Computed values

Task: estimate the r2SCAN meta-GGA result for the Sn5Se5S (100) surface (C2/m, #12) (12.2-Å-thick slab).
Answer: specific surface energy 0.45 J m-2